{"compound": "TlGaTe2", "space_group": "No. 166", "method": "DFT-r2SCAN", "density of states within about 0.2 eV of the Fermi level [states/eV per atom]": 0.284}
{"compound": "Li2PtC2", "space_group": "No. 164", "system": "+1% uniaxial strain along [11-20], other dimensions held", "method": "SevenNet-0 (machine-learned potential)", "energy relative to the unstrained cell [meV/atom]": 0.213, "uniaxial stress, positive in tension [GPa]": 0.471}